[DFT-r2SCAN] TiN (space group Fm-3m), P at a vacancy trap on the Ti sublattice (remark: not checked against measurements; the small cell strains the interstitial, raising its energy): log₁₀ c_v for 50% P trapping at 100 °C (c_v in vacancies per host atom) = -69.2, log₁₀ c_v for 50% P trapping at 400 °C (c_v in vacancies per host atom) = -38.5, log₁₀ c_v for 50% P trapping at 800 °C (c_v in vacancies per host atom) = -24.3
[DFT-r2SCAN] HfN (space group Fm-3m), P at a vacancy trap on the N sublattice (remark: not checked against measurements; the small cell strains the interstitial, raising its energy): log₁₀ c_v for 50% P trapping at 100 °C (c_v in vacancies per host atom) = -78.0, log₁₀ c_v for 50% P trapping at 400 °C (c_v in vacancies per host atom) = -43.0, log₁₀ c_v for 50% P trapping at 800 °C (c_v in vacancies per host atom) = -26.7
[r2SCAN+rVV10 on rescaled r2SCAN geometries] AuAl2 (space group Fm-3m), P trapped at a vacancy of Al (remark: not checked against measurements; the lowest interstitial has a host atom off its site, which may take a high barrier to reach; in the undisturbed crystal it would dissolve less, bind to vacancies more strongly and perhaps move faster): log₁₀ c_v for 50% P trapping at 100 °C (c_v in vacancies per host atom) = -31.6, log₁₀ c_v for 50% P trapping at 400 °C (c_v in vacancies per host atom) = -17.3, log₁₀ c_v for 50% P trapping at 800 °C (c_v in vacancies per host atom) = -10.7
[PBEsol on rescaled r2SCAN geometries] TiAlN2 (space group I41/amd), P trapped at a vacancy of Ti (remark: not checked against measurements; the small cell strains the interstitial, raising its energy; the lone vacancy reconstructs, with one Al atom moved from its own site to a site of Ti): log₁₀ c_v for 50% P trapping at 100 °C (c_v in vacancies per host atom) = -62.3, log₁₀ c_v for 50% P trapping at 400 °C (c_v in vacancies per host atom) = -34.7, log₁₀ c_v for 50% P trapping at 800 °C (c_v in vacancies per host atom) = -21.9